Simulation summary

When Nb2Al (I4/mcm) is calculated with WC, the DOS near E_F (about ±0.4 eV) is 0.733 states/eV per atom. We ran HSE06 on AlB2-type zirconium diboride (#191) and found that its DOS near E_F (about ±0.4 eV) is 0.080 states/eV per atom. When Ta₂WMoS₈ (#156) is calculated with PBEsol, the DOS near E_F (about ±0.4 eV) is 0.328 states/eV per atom. We ran PBEsol on Zn₂₆Cd (#12) and found that its DOS near E_F (about ±0.4 eV) is 0.207 states/eV per atom. We ran MACE-MPA-0 (machine-learned potential) on a neutral H interstitial defect (Hᵢ) in Rh₃Ge₂ (#164) (30-atom simulation cell, Ge-rich chemical potentials) and found that its defect formation energy is 0.28 eV. When neutral interstitial Sn (Snᵢ) in ordered Sn₀.₃₁₂₅Ge₀.₆₂₅Si₀.₀₆₂₅ (#156) (48-atom supercell, elemental reference states) is calculated with HSE06 (remark: doubtful: it includes the strain energy of another functional's geometry), the defect formation energy is 2.52 eV. We ran HSE06 on a neutral vanadium-site vacancy (v_V) (next to 2 Ni and 6 V) in V₇Ni (#229) (32 atoms/cell) and found that its DOS near E_F (about ±0.4 eV) is 0.878 states/eV per atom. We ran PBEsol on a neutral Al-site vacancy (VAl) in PtZn₂Al (#194) (32 atoms/cell) and found that its DOS near E_F (about ±0.4 eV) is 0.268 states/eV per atom. When a neutral Ti-on-Co antisite in Ti2CoAl2 (I4mm) (25-atom cell) is calculated with WC, the DOS near E_F (about ±0.4 eV) is 0.889 states/eV per atom. When sinoite (disilicon dinitride oxide) is calculated with HISS, the theoretical largest E_g near the Fermi energy is 7.508 eV and the theoretical highest occupied to lowest unoccupied eigenvalue gap is 7.508 eV. We ran LDA on the (11-20) surface of SrPdP (P-6m2) (6.1 Å film) and found that its DOS near E_F (about ±0.2 eV) is 1.042 states/eV per atom. We ran r²SCAN on Zn incorporated on the In sublattice (ZnIn) (site 1 of 6) in ordered In₀.₇₅Al₀.₂₅N (#156) (sublattice concentration 1/18) and found that its unit cell dimension a is 3.417 Å, its unit-cell parameter c is 22.32 Å, its average bond length at the dopant site (4 nearest neighbors) is 2.023 Å and its relative change in volume per atom is -1.191 %.